Sn2S3Se in P3m1, no. 156 (-1% biaxial strain in the (0001) plane) was studied in PBE+D3(BJ), where its theoretical minimum direct band gap equals 1.032 eV.